Simulation summary

According to mBEEF, AgAl in P4mm has an electronic DOS in a window of about ±0.2 eV centered on the Fermi energy of 0.319 states/eV per atom.